Computed values

Formula; Symmetry; System; Theory; Remark; Electron band mass [m₀]
Mo2S2SeTe; -; 2D sheet, +1.6% in-plane biaxial strain; HSE12s; -; 0.42
C2H6N4Se2; P21/c; at 3 GPa; rVV10; -; 2.15
MgSr2Se3; P-3m1; keeping the Sr2MgS3 lattice; MS2; -; 0.37
ordered Si0.5Ge0.5S2; I-4; -; DFT-HSE06; -; 1.06
ZnMg2O3; I4/mmm; -; DFT (LDA); -; 0.29
InAlSe2; I-42d; at 1 GPa; DFT-HSE06; -; 0.32
Li2CdGeTe4; I-42m; -; DFT (LDA); doubtful; 0.12
MgPbSe2; Cm; -; DFT-r2SCAN; -; 0.23
Bi6O8Te; R-3; -; PBEsol+D3(BJ); -; 0.56
SnY2Te4; Cm; at 1.5 GPa; DFT-r2SCAN; -; 0.36
TlK2PO4; Imm2; +1.5% (001) biaxial strain, out-of-plane dimension fixed; DFT-r2SCAN; doubtful; 0.99
MgZn2F6; P-31m; -; DFT-PBEsol; -; 0.48